First-principles data

hexagonal IrNi5 (10-10) surface in P-62m, 7.5 Å thick film; MACE-MPA-0 (machine-learned potential); surface energy γ: 2.35 J m⁻²
cubic HfIrCuAl in F-43m, vanadium substituting for hafnium, 1 of 8 replaced; DFT-r2SCAN; cell length a: 6.219 Å; average distance from the dopant site to its 8 nearest neighbors: 2.557 Å; per-atom volume change ΔV/V0: -1.582 %
tetragonal La2Rh4InSn3 in P-4m2, neutral indium-on-tin antisite (4-fold site), 30-atom supercell; DFT-r2SCAN; DOS within ~0.4 eV of EF: 0.695 states/eV per atom
orthorhombic Ca5Ga3 in Fmmm, neutral calcium-on-gallium antisite (site 2 of 3), 32-atom supercell; DFT-PBEsol (remark: doubtful: the average over energy may be far from the value at the Fermi level itself, and can even change the other way); DOS within ~0.4 eV of EF: 0.828 states/eV per atom
monoclinic Au3F8 in P2_1/c; DFT-r2SCAN; DOS within ~0.4 eV of EF: 0.255 states/eV per atom
triclinic TiSn2PtSe8 in P1; rVV10; cell length a: 3.836 Å; lattice constant b: 6.736 Å; c-axis lattice parameter: 12.08 Å
tetragonal La4Sn2O (100) surface in I4/mmm, 4.8 Å thick film; DFT-r2SCAN; average nearest-neighbor distance: 2.831 Å; distance between the top and bottom atomic planes of the slab: 3.483 Å; separation of the closest pair of atoms: 2.254 Å
Fe2Pd8Ag, slab model of the (100) surface, ≈13-Å-thick layer with the outermost Fe substituted by Mn, indices in the ordered crystal's lattice basis; DFT-HSE06; work function φ: 4.19 eV
monoclinic Nb3WV2C6 in Pm; DFT-r2SCAN; cell length a: 5.361 Å; lattice constant b: 3.086 Å; c-axis lattice parameter: 7.509 Å
orthorhombic silver(I) selenide (001) surface in Pnma, 13.8 Å thick film; TM; ionization potential: 5.19 eV
tetragonal Ge3Si5 in I-42m, neutral silicon vacancy (next to 4 Si), 64-site supercell, μ_Ge at the Ge-rich limit; TPSS (remark: doubtful: it includes the strain energy of another functional's geometry); defect formation energy: 3.45 eV
rhombohedral SrAu2Cu (10-10) surface in R-3m, 10.2 Å thick film; DFT-r2SCAN; surface energy γ: 0.98 J m⁻²
rhombohedral Nb4MoSSe9 in R3m; HSEsol; maximum spin magnetic moment on a single atom: 0.704 Bohr magnetons
cubic HfAgCuIn (110) surface in F-43m, 13.8 Å thick film; DFT-r2SCAN; computed bandgap energy: 0.00 eV
BiAs3Se3O4 in Amm2; DFT-PBEsol; volume per atom: 16.5 Å3/atom
tetragonal Mg3AuZn2 in P4/mmm; DFT-r2SCAN; cell length a: 3.302 Å; c-axis lattice parameter: 9.542 Å; crystallographic density Dx: 6.396 g/cm^3; average nearest-neighbor distance: 2.815 Å; separation of the closest pair of atoms: 2.807 Å
tetragonal NbMo2 (110) surface in I4/mmm, 6.7 Å thick film; DFT-HSE06 (remark: doubtful: it includes the strain energy of another functional's geometry); surface energy γ: 3.20 J m⁻²
orthorhombic AgCNS in Pnnm, selenium substituting for nitrogen, 1 of 8 replaced; DFT-HSE06; ΔE_sub: 1.91 eV
trigonal Ga3AlAs4 (11-20) surface in P3m1, 4.0 Å thick film; DFT-PBEsol; EA: 3.79 eV
monoclinic Mo2ReSe6 in Cm, isolated sheet, 1L; rVV10; work function φ: 4.19 eV
tetragonal Y2Ni4Ga3Si in P-4m2, neutral gallium vacancy (5-fold site), 30-atom supercell; DFT-HSE06; DOS within ~0.4 eV of EF: 0.470 states/eV per atom
tetragonal Mn2CrCGe (100) surface in I4/mcm, 5.2 Å thick film; HSE03; DOS within ~0.2 eV of EF: 0.282 states/eV per atom; near-EF spin polarization: -34.02 %; maximum spin magnetic moment on a single atom: 3.152 Bohr magnetons
monoclinic SrSnS2 (010) surface in Cm, 11.7 Å thick film; optB86b-vdW; ionization potential: 4.05 eV
ZrPd6Au2 in C2/m, (100) surface, 4.2 Å film; SevenNet-0 (machine-learned potential); surface energy γ: 1.29 J m⁻²
monoclinic B4NP2As (010) surface in Cm, 6.1 Å thick film; DFT-HSE06; EA: 4.19 eV
orthorhombic Ag2In4BiSbTe4 in C222; DFT-r2SCAN; E_f: -0.29 eV per atom
trigonal Fe2Ni7 in P-31m; PBEsol+DMFT; maximum dynamically screened moment of a d shell in the paramagnetic state: 2.243 Bohr magnetons; largest instantaneous d-shell moment m_inst: 2.584 Bohr magnetons
tetragonal Cr4Fe5 (110) surface in I4/mmm, 11.8 Å thick film; DFT-PBEsol; surface energy γ: 3.38 J m⁻²
orthorhombic VWGeSi3 in Amm2, iron substituting for tungsten, 1 of 6 replaced; PET-OMat-S (machine-learned potential); ΔE_sub: 0.28 eV
Ti2VSn, slab model of the (110) surface, ≈12-Å-thick layer with the outermost Sn substituted by Pb, indices in the ordered crystal's lattice basis; DFT-r2SCAN; near-EF spin polarization: -38.87 %; maximum spin magnetic moment on a single atom: 2.268 Bohr magnetons
trigonal TlNiGaF6 (11-20) surface in P312, 5.2 Å thick film; HISS; maximum spin magnetic moment on a single atom: 1.776 Bohr magnetons
rhombohedral niobium sesquioxide (0001) surface in R-3, 9.6 Å thick film; vdW-DF3-opt2; ionization potential: 5.10 eV